Within ωB97M-V/SMD//B3LYP-D4, the first reaction intermediate formed when HF breaks the Ga-As bond of Ga(OH)2(H2O)-AsH2 (a model cluster for GaAs) in water (2 further explicit waters, etchant at 1 mol/L, a path on which the metal first binds the new group; at this point: with the bond whole and a new group other than water on the metal) is found to have a Ga-As Wiberg bond order (bond to the leaving group) of 0.99, an intrinsic atomic orbital charge on the central Ga of 1.11 e, an intrinsic atomic orbital charge on the leaving As of -0.10 e and a Ga-F Wiberg bond order (new bond) of 0.51.
Within ωB97M-V/SMD//B3LYP-D4, the first transition state in the aqueous oxidation of the Ga-As bond of Ga(OH)2(H2O)-AsH2 (a cluster model of GaAs) by HO2⁻ (3 further explicit waters, etchant at 1 mol/L, multistep oxidation; at this point: As-O forms and O-O breaks) (remark: probably too high, as this functional overestimates saddles with a long O-O bond) is found to have a Ga-As Wiberg bond order (bond to the leaving group) of 0.83, an intrinsic atomic orbital charge on the central Ga of 1.09 e and an intrinsic atomic orbital charge on the leaving As of -0.04 e.